vdW-DF-cx run on Co1 Fe1 La2 O6 in P4/mmm (remark: doubtful: it includes the strain energy of another functional's geometry) finished: ΔEf = -2.60 eV/atom